{"formula": "hydroxylated monoclinic HfO2(001), with 7.6 bridging OH per nm², then modified (added HCl: 0.9 per nm²)", "case": "recoil ejection of Cl from the surface, kick along the outward normal to the Cl atom, which has 1 Cl-Hf bond to the surface and is outermost, 1.06 nm² cell at 0 K", "xc": "RPBE on r2SCAN geometries", "remark": "not checked against measurements", "rigid dissociation energy for loss of neutral Cl (no atoms relaxed) [eV]": 5.17}
{"formula": "interstitial-type O defect near the boundary of non-crystalline HfO₂ on non-crystalline In₂O₃", "case": "depth of 3.1 Å in amorphous HfO₂ from interface 1, 3 Hf neighbor(s) in charge state 0, 3 Hf neighbor(s) in charge state -2", "xc": "DFT-HSE06", "remark": "one site in one model; shallow levels aren't counted; includes a wider rearrangement of the stack; the defect moves or rebonds away from this site; its depth differs with its charge", "stable charge state q at E_F = E_V (amorphous In₂O₃) [e]": 0.00, "q at E_F = E_CBM of amorphous In₂O₃ [e]": -2}
{"formula": "NbAl₃ (niobium trialuminide)", "sg": "I4/mmm", "case": "dissolved W, element-rich limits at μ_i = μ_i(pure element) or where a vacancy formation energy reaches zero, other compounds neglected", "xc": "RPBE on r2SCAN geometries", "remark": "the same calculation in r2SCAN missed its lab check; this route is in doubt", "equilibrium E_a for Al-vacancy-assisted diffusion from the ground-state site, Nb-rich [eV]": 2.66, "activation energy for Al-vacancy-mediated diffusion at equilibrium under Al-rich conditions, referenced to the most stable site [eV]": 5.45}
{"formula": "(110) surface of germanium with every outermost atom terminated by a single fluorine atom", "case": "etch step (*Ge)(*GeF)2GeF + HF(g) → (*GeF)2GeF2 + *GeH (HF breaking the Ge-Ge back bond), lateral cell size: 1.36 nm²", "xc": "HSE06-D3(BJ)//r2SCAN+rVV10 with a ωB97M-V cluster correction", "remark": "r2SCAN+rVV10 missed its lab check on barriers", "ΔE‡ relative to the adsorbed reactants [eV]": 1.58, "transition-state energy relative to the separated reactants [eV]": 1.26, "reverse activation energy [eV]": 1.16, "effective activation energy E_a,eff (greatest rise from any state to any later state) [eV]": 1.58}